Computed values

- CoTiS₂ [P3̄m1, No. 164]: r²SCAN mass per unit volume 4.49 g/cc, energy above the lowest-energy combination of other phases 144 meV atom⁻¹, energy of cohesion 4.86 eV per atom, DOS at the Fermi level 0.30 per eV per atom
- UPt₂ [I4/mmm, No. 139]: r²SCAN mass per unit volume 17.65 g/cc, energy above the lowest-energy combination of other phases -61 meV atom⁻¹, energy of cohesion 6.57 eV per atom, DOS at the Fermi level 0.56 per eV per atom
- rutile TiO2 [P42/mnm]: r²SCAN mass per unit volume 4.25 g/cc, energy above the lowest-energy combination of other phases 14 meV atom⁻¹, energy of cohesion 6.77 eV per atom [experiment: density = 4.26 g/cm³ (rutile, white pigment), cohesive energy = 6.5805 eV per atom (rutile, 0 K)]
- beta-PtO2 [Pnnm]: r²SCAN mass per unit volume 11.72 g/cc, energy above the lowest-energy combination of other phases -172 meV atom⁻¹, energy of cohesion 4.38 eV per atom [experiment: PtO2 (P-3m1): density = 10.2 g/cm³]
- TiNbPd8 [P-4m2], no spin: r²SCAN mass per unit volume 10.96 g/cc, energy of cohesion 4.87 eV per atom, DOS at the Fermi level 0.489 per eV per atom
- PbFCl-type BaIF: rev-vdW-DF2 mass per unit volume 5.50 g/cc [experiment: BaIF (P4/nmm): density = 5.45 g/cm³ (Eu-doped)]
- Y3AlO6 [Cmc21]: r²SCAN mass per unit volume 4.96 g/cc, energy above the lowest-energy combination of other phases 15 meV atom⁻¹, energy of cohesion 7.04 eV per atom
- AcThB₂C₂ [C2/m, No. 12]: r²SCAN mass per unit volume 8.20 g/cc, energy of cohesion 6.61 eV per atom, DOS at the Fermi level 0.345 per eV per atom
- LuThSb [I4/mmm, No. 139]: r2SCAN+rVV10 mass per unit volume 10.38 g/cc, energy of cohesion 5.34 eV per atom, DOS at the Fermi level 0.786 per eV per atom
- Ba₃Cu₆Sn₂Sb₄ [I4/mmm, No. 139]: r²SCAN mass per unit volume 7.12 g/cc, energy above the lowest-energy combination of other phases 13 meV atom⁻¹, energy of cohesion 3.58 eV per atom, DOS at the Fermi level 0.30 per eV per atom
- ordered NiSn₀.₂₅Ge₀.₇₅ [Pmn2₁, No. 31]: r²SCAN mass per unit volume 8.40 g/cc, energy of cohesion 4.42 eV per atom, DOS at the Fermi level 0.292 per eV per atom
- ilmenite-type MgTiO₃: r2SCAN+rVV10 mass per unit volume 3.93 g/cc, energy above the lowest-energy combination of other phases -29 meV atom⁻¹, energy of cohesion 6.35 eV per atom [experiment: density = 3.91 g/cm³ (hexagonal)]